[SOGGA] La5Rh2Au in Fmmm, neutral Au-on-La antisite (site 1 of 3), 32-atom cell, from the pure elements (remark: doubtful: it includes the strain energy of another functional's geometry): E_form = -1.1 eV
[LDA] Al3 Cu1 Ge2 Zr3 in #189, neutral aluminum monovacancy, 27-atom simulation cell, with respect to the elemental phases (remark: doubtful: it includes the strain energy of another functional's geometry): E_form = 2.2 eV
[optB88-vdW] Cd3 Hg1 S5 Zn1 in #1, neutral antisite zinc on the cadmium sublattice (site 1 of 3), 30-atom simulation cell, with respect to the elemental phases (remark: doubtful: it includes the strain energy of another functional's geometry): E_form = -0.3 eV
[r²SCAN] Al1 Ga3 In1 Sb5 in #1, neutral antisite aluminum on the gallium sublattice (site 1 of 3), 30-atom simulation cell, with respect to the elemental phases (remark: doubtful: it includes the strain energy of another functional's geometry): E_form = -0.1 eV
[r2SCAN+rVV10] Cs2InF5 in P4/mmm, neutral In vacancy, 32-atom cell, from the pure elements: E_form = 13.7 eV
[SevenNet-0 (machine-learned potential)] Al1 As2 Ga5 Sb4 in #25, neutral antisite arsenic on the gallium sublattice (site 1 of 5), 24-atom simulation cell, with respect to the elemental phases: E_form = 1.1 eV
[LDA] La4 Mg1 Zn1 in #123, neutral magnesium monovacancy, 24-atom simulation cell, with respect to the elemental phases (remark: doubtful: it includes the strain energy of another functional's geometry): E_form = 1.3 eV
[r²SCAN] C1 Mo5 N7 Nb3 in #6, neutral niobium monovacancy (site 1 of 3), 32-atom simulation cell, with respect to the elemental phases: E_form = 2.0 eV
[r²SCAN] Ta4NbW11 in P-4m2, neutral W vacancy (site 1 of 7), 32-atom cell, from the pure elements: E_form = 4.4 eV
[PBEsol] Fe5 Mn2 Ni3 in #10, neutral nickel monovacancy (next to 8 Fe and 4 Ni), 40-atom simulation cell, with respect to the elemental phases (remark: doubtful): E_form = 2.3 eV
[PBEsol] Hf5ZrC3N3 in P3m1, neutral N vacancy (site 1 of 3), 36-atom cell, from the pure elements: E_form = 3.2 eV
[HSE06] F8 Mn3 Zn1 in #21, neutral fluorine monovacancy (site 1 of 3), 36-atom simulation cell, with respect to the elemental phases (remark: not the ground state): E_form = 5.6 eV
[r²SCAN] YbMgSn in P31m, neutral Yb vacancy, 27-atom cell, from the pure elements (remark: doubtful): E_form = 2.2 eV
[r²SCAN] Ir1 Rh2 W1 in #38, neutral antisite rhodium on the tungsten sublattice (site 1 of 2), 32-atom simulation cell, with respect to the elemental phases: E_form = 1.5 eV
[r²SCAN] Zr4RhGa in I422, neutral O interstitial, 24-atom cell, from the pure elements: E_form = -4.7 eV
[PBEsol] I4 K1 Rb2 Tl1 in #10, neutral thallium monovacancy, 32-atom simulation cell, with respect to the elemental phases: E_form = 2.1 eV
[PBEsol] Co1 Ga1 Sc2 in #123, neutral scandium monovacancy, 32-atom simulation cell, with respect to the elemental phases: E_form = 2.5 eV
[r2SCAN+D3(BJ)] Al1 Ga1 In3 Sb5 in #44, neutral antisite gallium on the antimony sublattice (site 3 of 5), 30-atom simulation cell, with respect to the elemental phases: E_form = 1.5 eV
[MACE-MPA-0 (machine-learned potential)] Mg3 O8 Sn2 Zn1 in #44, neutral antisite zinc on the magnesium sublattice (4-fold site), 28-atom simulation cell, with respect to the elemental phases: E_form = 2.5 eV
[PET-OMat-S (machine-learned potential)] Ca1 La3 Se4 in #65, neutral lanthanum monovacancy (site 2 of 2), 32-atom simulation cell, with respect to the elemental phases: E_form = 1.8 eV
[HSE06] Cu2 Mo1 Te4 in #82, neutral antisite molybdenum on the copper sublattice, 35-atom simulation cell, with respect to the elemental phases (remark: doubtful: it includes the strain energy of another functional's geometry): E_form = 1.0 eV
[r²SCAN] K2TlSbCl6 in R3, neutral Cl interstitial, 30-atom cell, from the pure elements: E_form = -0.1 eV
[r2SCAN+D3(BJ)-ATM] Ga3Al5P2As6 in R3m, neutral Ga vacancy (site 1 of 3), 48-atom cell, from the pure elements (remark: doubtful): E_form = 4.0 eV
[HSE06+D3(BJ)] InGaSTe in P-6m2, neutral O interstitial, 32-atom cell, from the pure elements (remark: doubtful: it includes the strain energy of another functional's geometry): E_form = -0.8 eV
[MACE-MPA-0 (machine-learned potential)] MgGeNb2O8 in Cm, neutral O vacancy (site 2 of 8), 36-atom cell, from the pure elements: E_form = 4.8 eV
[PBEsol] Ba3 Ga2 In3 in #194, neutral indium monovacancy, 32-atom simulation cell, with respect to the elemental phases: E_form = 1.6 eV
[HSE06] LaRhAl11 in P-1, neutral Al vacancy (next to 12 Al, 1 La and 1 Rh), 26-atom cell, from the pure elements (remark: doubtful: it includes the strain energy of another functional's geometry): E_form = 0.8 eV
[MACE-MPA-0 (machine-learned potential)] Co1 Ni5 S8 in #119, neutral nickel monovacancy (4-fold site), 28-atom simulation cell, with respect to the elemental phases: E_form = 1.3 eV
[r2SCAN+rVV10] Cu2 Ru1 Sc4 Zn1 in #166, neutral scandium monovacancy (next to 4 Cu, 3 Ru, 6 Sc and 1 Zn), 32-atom simulation cell, with respect to the elemental phases: E_form = 3.2 eV
[PBEsol] Ga1 Ir4 Y4 in #12, neutral iridium monovacancy (10-fold site), 27-atom simulation cell, with respect to the elemental phases: E_form = 1.5 eV
[PBEsol] Si1 Ta1 W1 in #62, neutral antisite tantalum on the silicon sublattice, 24-atom simulation cell, with respect to the elemental phases: E_form = 3.6 eV
[SevenNet-l3i5+D3(BJ) (machine-learned potential)] Hf2ZrGeO8 in I-42m, neutral O vacancy (3-fold site), 24-atom cell, from the pure elements: E_form = 6.4 eV